Computed values

formula & case & theory & remark & result \\
\hline
Si(100)-(2×1)-H phase with all dimers doubly occupied as H–Si–Si–H & gain peak (mostly the antisymmetric deformation of CH3 bonded to O) in the infrared difference spectrum (after less before, reacting groups only, field normal to the surface, 20 cm-1 line width) of the step Si-H* + Hf(OMe)4 → Si-Hf(OMe)3* + MeOH, 1.2 nm² cell & r²SCAN+rVV10 & the product may have lower forms & harmonic wavenumber 1482 cm-1 \\
α-cristobalite SiO2(101) with 4.9 single silanols per nm² & band of the bend of OH bonded to Si (mixed with the Si-O stretch of OH bonded to Si; motion of the slab's own bonds; 4 modes per cell) at the reacting site before the step O-H* + MoOCl4 → O-MoOCl3* + HCl, 1.6 nm² cell & rev-vdW-DF2 & such values missed their lab check in r2SCAN+rVV10 & harmonic wavenumber (intensity-weighted mean) 977 cm-1 \\
β-Si₃N₄(0001) (NH₂: 6.0 nm⁻², NH: 6.0 nm⁻²) & band of the symmetric N-H stretch of NH2 bonded to Hf (3 modes per cell) at the reacting site before the step N-H* + N-Hf(NH2)3* → (N)2Hf(NH2)2* + NH3 (earlier: HfCl4 binds at N-H and loses Cl as HCl, then NH3 replaces the grafted group's Cl with NH2, releasing HCl (three times)), 1.5 nm² cell & PBEsol & such values missed their lab check in r2SCAN+rVV10 & harmonic wavenumber (intensity-weighted mean) 3397 cm-1 \\
amorphous HfO₂ with 6.7 OH/nm² & band of the O-H stretch of hydrogen-bonded OH bonded to two Hf (one mode per cell) at the reacting site after the step O-H* + SiMe3(NMe2) → O-SiMe3* + HNMe2, 1.2 nm² cell & PBEsol & such values missed their lab check in r2SCAN+rVV10; one small patch, and a learned potential made the glass; the product may have lower forms & harmonic wavenumber 3230 cm-1 \\